Calculated properties

With PBEsol, we obtain for a 4-atom tungsten cluster adsorbed on the α-cristobalite SiO2(101) surface bearing 2.4 trimethylsiloxy and 2.4 OH groups per nm² (lowest-energy isomer identified, without surface reaction) (remark: the same calculation in r2SCAN+rVV10 missed its lab check; may include a change of the surface itself; an atom lies within the surface; rests on an intact structure that is metastable against reacting with the surface) a binding energy per atom against isolated adatoms (positive if bound) of 4.42 eV, an energy per atom relative to the bulk metal of 4.37 eV, a binding energy per atom against free atoms (positive if bound) of 4.78 eV and an energy to split into adsorbed clusters of 2 and 2 atoms of 5.74 eV.
With DD-PBE0 on HSE06 geometries, we obtain for Pt on In's site in zinc-blende InP (F-43m) (charge +1, spin 1, about Cs symmetry, nucleus: P with 1 Pt at 2.36 Å and 3 In at 2.60 to 2.61 Å, 2.36 Å from the atom with the most spin) (remark: the ground state is unsure; the isotropic part lacks core polarization) an isotropic ³¹P hyperfine coupling a of 131 MHz and an axial ³¹P hyperfine coupling b (A∥ = a + 2b) of 30.6 MHz.
Calculations on gaseous Cr(CO)4(NCMe) (name: (acetonitrile)tetracarbonylchromium) with r²SCAN-D4//ωB97X-D3(BJ) (remark: not checked against measurements; the double hybrid and the other functionals disagree) yield a vertical ionization energy of 7.36 eV and a vertical electron affinity of 1.21 eV.
With PBEsol on HSE06 geometries, we obtain for Ir_Zr in monoclinic O2Zr (charge -2, spin 1/2, about C1 symmetry, nucleus: Zr with 7 O at 2.05 to 2.22 Å, 3.58 Å from the atom with the most spin) (remark: not checked against measurements; this charge is never the stable one) a quadrupole coupling eQVzz/h of ⁹¹Zr of -20.0 MHz.
Calculations on a single In adatom on Ta(110) with transition-state theory on RPBE with r²SCAN+rVV10's prefactor (remark: the same calculation in r2SCAN+rVV10 missed its lab check on barriers; only a scale, as the barrier is under 3 kT) yield a rate per path of hopping in the easiest direction (25 °C) of 2.1e+11 s⁻¹, a rate per path of hopping in the easiest direction (100 °C) of 3.3e+11 s⁻¹, a rate per path of hopping in the easiest direction (250 °C) of 5.3e+11 s⁻¹ and a rate per path of hopping in the easiest direction (400 °C) of 6.9e+11 s⁻¹.
Calculations on a Zn atom (bonded to 4 O; 3.82 Å from the defect) at an O vacancy holding one H (charge +1; as H on metal; the missing O was bonded to 2 In and 2 Zn; nearest metals Zn at 2.0 Å, In at 2.1 Å, In at 2.1 Å, Ga at 3.7 Å and Ga at 3.7 Å) in amorphous In-Ga-Zn-O (In:Ga:Zn = 5:1:6) with HSE06 on r²SCAN geometries (remark: such values missed their lab check; a learned potential made the glass; includes a lasting rearrangement of the glass) yield a quadrupole coupling C_Q of ⁶⁷Zn of 19.0 MHz.
Calculations on the reaction CH3* → CH2* + H* on Si-terminated Mo3Si(110) precovered with 7.4 CH3 per nm² (supercell area of 1.35 nm²) with rev-vdW-DF2 (remark: this method missed its lab check on clean surfaces' barriers; the layer rearranges into a lower form than its reference; the layer has a lower arrangement that the search missed; the barrier may be too high, as the path starts above the reactants' lowest state) yield a reverse activation barrier from the separately adsorbed products of 0.68 eV.
Calculations on a free-standing (101) film of 6 cation layers cut from tetragonal (P42/nmc) Hf0.5Zr0.5O2 (indexed on a 3.6 × 3.6 × 5.2 Å cell, Hf and Zr in alternate planes, bare, doped with 2 N for O and 1 O vacancy per 45 Å² cell, dopants in the middle layers) with r²SCAN+rVV10 (remark: not checked against measurements; the doped film is only metastable) yield a shortest distance from N to N of 3.41 Å and a mean change in the bond vectors far from the dopants of 0.09 Å.
With rev-vdW-DF2, we obtain for Cu in place of one Ta atom 3.7 Å below the N-terminated ε-TaN(10-11) surface a distance from Cu to the nearest Ta of 2.79 Å.
Calculations on a dangling bond on a Ga atom bonded to three N, with H added, near the interface of SiO2 on GaN(1-100) (at a depth of 0.7 Å in the GaN from interface 2) with HISS (remark: one site in one model; a lower structure may be missing; a form with H as a separate proton is probably lower; not checked against measurements) yield a binding energy (positive if bound) relative to a free H atom (charge 0 before and after) of 3.41 eV and a binding energy (positive if bound) relative to a free H atom (Fermi level at the VBM of GaN) of 0.08 eV.
With HISS + one-dimensional multiphonon theory with HSE06 coupling, we obtain for the S_O–V_O pair in wurtzite OZn (μ_tot(q = +2) = 0 μB, μ_tot(q = +1) = 1 μB, q = +1 in a metastable atomic configuration) (remark: one charge is never the lowest (negative U); from an extrapolated curve; near or past the s-wave limit, so it only shows fast capture; such values missed their lab check badly, and real capture can be far faster) a direct multiphonon capture cross-section at 300 K (electron capture at charge +2) of 3.4e-12 cm².
Calculations on Co-doped wurtzite ZnO with Co on 25% of cation sites (fully relaxed Zn36Co12O48 supercell, one special quasi-random structure) with HSE06 (remark: the same calculation in r2SCAN+rVV10 missed its lab check; an electronic state is unsure) yield an optical permittivity perpendicular to c of 3.81 and an optical permittivity along c of 3.86.
Calculations on the Lu_Hf–Cu_i pair in monoclinic HfO2 (charge -1, spin 1/2, about C1 symmetry, nucleus: Hf with 7 O at 2.03 to 2.28 Å, 4.31 Å from the atom with the most spin) with HSE06 (remark: this charge is never the stable one) yield a net spin on the atom (in its Voronoi cell) of 0.018 electrons, a net s spin on the atom (in its PAW sphere) of 0.001 electrons, a net p spin on the atom (in its PAW sphere) of 0.001 electrons and a net d spin on the atom (in its PAW sphere) of 0.018 electrons.
Calculations on a Ga atom (neighbours O at 1.81, 1.88, 1.89, 2.04 and 2.08 Å; nearest metal Ga at 2.87 Å; 4.92 Å from the defect) at an O vacancy holding one H (charge 0; as H on metal; the missing O was bonded to 2 Ga and 1 Zn; nearest metals Ga at 1.7 Å, Ga at 1.9 Å, Zn at 2.3 Å, Zn at 3.0 Å and Zn at 3.3 Å) in Ga-Zn-O in the amorphous phase (Ga:Zn at. ratio 1:1) with HSE06 on r²SCAN geometries (remark: a learned potential made the glass; it may ionize in a larger cell; this form is never the stable one in HSE06) yield a net s spin on the atom (in its PAW sphere) of 0.008 electrons, a net p spin on the atom (in its PAW sphere) of 0.006 electrons and a net d spin on the atom (in its PAW sphere) of 0.001 electrons.
Calculations on a near-interfacial H_i defect in the SiO2-on-4H-SiC(11-20) structure (1.5 Å into 4H-SiC from interface 1, bonded to 1 C + 1 Si at charge +1 and to 2 Si at charge -1) with r²SCAN (remark: one site in one model; the same calculation in HSE06 missed its lab check) yield an effective correlation energy U (charge 0) of -0.17 eV.
With r²SCAN, we obtain for one impact of a neutral 25 eV Xe atom on clean Si(100)-p(2×2) with buckled dimers (normal incidence, impact line 1.79 Å from a top Si atom and 0.84 Å from another Si atom 1.4 Å below the top, slab at 0 K, at peak force on the projectile) (remark: not checked against measurements; one trajectory, not a mean) a potential energy (relative to the slab at rest and the projectile far away) of 6.42 eV.
Calculations on the reaction RhCl(CO)2* → Rh(CO)2* + Cl* on Al/Rh-terminated RhAl(110) precovered with 15.8 Rh per nm² (1.01 nm² cell) with r²SCAN+rVV10//rev-vdW-DF2 (remark: the same calculation in rev-vdW-DF2 missed its lab check on clean surfaces' barriers; the surface itself rearranges) yield an activation barrier from the adsorbed reactant of 0.04 eV.
Calculations on an N atom (bonded to 2 C and Hf, and to Ga of the surface) of intact adsorbed HfCp(NMe2)3 on clean GaAs(110) slab (surface concentration Γ = 0.74 nm⁻²) with HSE06 ΔSCF on r²SCAN+rVV10 geometries (remark: its lab check passed, but had no case like this) yield a core-level N 1s binding energy (from the vacuum level of the adsorbate-free surface, calibrated to one measured line) of 403.51 eV.
Calculations on the reaction [Mg(C2H4NO2)(H2O)4]⁺(aq) ⇌ [Mg(C2H4NO2)(OH)(H2O)3](aq) + H⁺(aq) (ligand, in any protonation state: glycinate) with ωB97M-V/SMD//B3LYP-D4 with 12 explicit outer waters (remark: this method missed its lab check; the method's mean absolute error on like measurements is 1.6 log units) yield a pKa at 25 °C of 10.0 and a standard Gibbs energy of reaction at 25 °C of 57.0 kJ/mol.
With rev-vdW-DF2//r²SCAN+rVV10, we obtain for the etch step CCl4(g) → CCl3 (on 1 Sr) + Cl (on 2 Sr), where the CCl3 is held only through its Cl, with no bond from its C to the surface (CCl4 breaking its C-Cl bond) on (001)-oriented tetragonal SrTiO3 with a clean SrO-terminated surface (1.21 nm² supercell) (remark: not checked against measurements; the path was followed in a higher electronic state) a reaction energy (from the separated reactants to the product) of 0.50 eV.
Calculations on the B_Ga–Li_Ga pair in hexagonal GaN (charge -1, C1 symmetry, atom: the defect's B, with 4 N as neighbours) with r²SCAN yield a single-atom (Einstein) wavenumber (stiffest axis, with all other atoms held) of 664 cm-1, a single-atom (Einstein) wavenumber (middle axis, with all other atoms held) of 627 cm-1 and a single-atom (Einstein) wavenumber (softest axis, with all other atoms held) of 579 cm-1.
With r²SCAN, we obtain for an O atom (bonded to 1 In and 3 Zn; 2.54 Å from the defect) at interstitial H (charge -1; as H on metal; nearest metals Zn at 1.7 Å, Zn at 1.8 Å, Zn at 1.9 Å, Zn at 2.4 Å and Ga at 3.1 Å) in amorphous In-Ga-Zn-O (In:Ga:Zn = 1:3:6) (remark: not checked against measurements; a learned potential made the glass; usually not the lowest form at this charge; includes a lasting rearrangement of the glass; without the cell's charged background, about 0.2 eV higher per unit of positive charge; with the core hole its sign may differ) an initial-state O 1s binding-energy shift (relative to its element's mean in the defect-free film) of -0.23 eV and an initial-state O 1s binding-energy shift (relative to the same atom without the defect) of -0.24 eV.
With r²SCAN, we obtain for Cl trapped at a vacancy of Al in AlCTi2 (P6_3/mmc) (remark: not checked against measurements) a log10 of the vacancies per host atom needed to trap half of the Cl (100 °C) of -50.9, a log10 of the vacancies per host atom needed to trap half of the Cl (400 °C) of -28.9 and a log10 of the vacancies per host atom needed to trap half of the Cl (800 °C) of -18.7.
Calculations on an O atom (of a hydroxyl; neighbours In at 2.17 Å (which has 5 O), In at 2.26 Å (6 O), Zn at 2.26 Å (5 O); H at 0.971 Å; 0.97 Å from the defect) at interstitial H (charge +1; as a hydroxyl; nearest metals In at 2.6 Å, Zn at 2.7 Å, In at 2.8 Å, Zn at 2.9 Å and In at 3.0 Å) in amorphous In-Ga-Zn-O (In:Ga:Zn = 1:2:1) with LAK with a full core hole on r²SCAN geometries (remark: such values missed their lab check; a learned potential made the glass) yield a shift of the onset of the O K-edge absorption (relative to the same atom without the defect) of 2.04 eV and a shift of the centroid of the O K-edge absorption (relative to the same atom without the defect) of 0.73 eV.